We ran rVV10 on a neutral Pd-on-Si antisite (next to 4 Ni, 4 Pd and 1 Pt) in PtPdNi2Si2 (P4mm) (24-atom cell, from the pure elements) (remark: doubtful: it includes the strain energy of another functional's geometry) and found that its formation energy is 3.02 eV.
We ran TM on BaCoSi (P4/nmm, tetragonal) and found that its density of states within about 0.4 eV of the Fermi level is 0.695 states/eV per atom and its largest spin moment on one atom is 0.000 μB.